Computed values

Task: estimate the r²SCAN result for Ba2Cu2Cd2S5 (space group C2/m).
Answer: E_f -1.27 eV atom⁻¹

Task: estimate the HSE06 result for HfZrTaNb5S12 (space group P1).
Answer: computed band-gap energy 1.09 eV

Task: estimate the HSE06 result for TaVCrRu (space group P4mm).
Answer: Debye temperature from elastic constants 460.4 K

Task: estimate the GAM result for MnGaGe (space group P4/nmm) (+1.5% shear strain between [110] and [001]).
Answer: electronic DOS in a window of about ±0.2 eV centered on the Fermi energy 0.559 states/eV per atom, electron spin polarization in an energy window around EF -25.69 %, max. atomic spin moment ms 3.285 μB, strain energy 0.678 meV atom⁻¹ and shear stress σs 0.884 GPa
Experimentally, unstrained MnGaGe (Cu2Sb type, P4/nmm) has an ordered moment of 1.66 μB (for Mn, M(I) site).